Computed values

Formula & Space group & Case & Theory & Remark & Result \\
\hline
low-density amorphous structure of InGaZnO₄ at 5.24 grams per cubic centimetre & - & O atom (bonded to 2 In and 2 Ga; to 2 In and 1 Ga without the defect; 2.93 Å from the defect) at an O vacancy holding two H (charge 0; as two H on metals; the missing O was bonded to 1 In, 1 Ga and 1 Zn; nearest metals Ga at 1.7 Å, Zn at 2.0 Å, In at 2.6 Å, Zn at 3.0 Å and In at 3.6 Å) & LAK on r²SCAN geometries & such values missed their lab check; a learned potential made the glass; includes a lasting rearrangement of the glass; the sign means little, as η is near 1 & C_Q(¹⁷O) 2.33 MHz \\
clean Co(0001) & - & ordered monolayer of the sulfonic acid C6H6O3S (R-SO3H → RSO3* + ½ H2, R = phenyl), coverage 3.17 molecules nm⁻², 1 per surface cell & BEEF-vdW on rev-vdW-DF2 geometries & not checked against measurements & ΔE_rxn per molecule (vs uncoated surface + gas, negative if favourable) -1.07 eV; work function Φ of the uncoated substrate 5.13 eV \\
Mg3CdTe4 & P-43m & Sb on Mg's site, an ordered alloy & DFT-HSE06 & - & shortest Sb–Te bond length, q = +2 2.86 Å; displacement of Sb from the lattice site in charge state +2 0.01 Å; shortest Sb–Te bond length, q = 0 2.93 Å; displacement of Sb from the lattice site in charge state 0 0.84 Å; shortest Sb–Te bond length, q = -1 2.98 Å; displacement of Sb from the lattice site in charge state -1 1.08 Å \\
CaF2 & Fm-3m & La on Ca's site, net spin 1 μB at charge 0 and 0 μB at charge -1, in a metastable form at charge -1 & HSE06 + one-dimensional multiphonon theory & such values missed their lab check badly, and real capture can be far faster & direct MPE electron capture cross section at 300 K (initial charge 0) 4e-19 cm²; direct MPE electron capture cross section at 150 K (initial charge 0) 3.7e-22 cm²; direct MPE electron capture cross section at 450 K (initial charge 0) 8.5e-18 cm²; electron trapping coefficient at 300 K via direct multiphonon emission, trap charge state 0 prior to capture 6.4e-12 cm³/s; E_σ for electron capture near 300 K, initial charge state q = 0 0.23 eV \\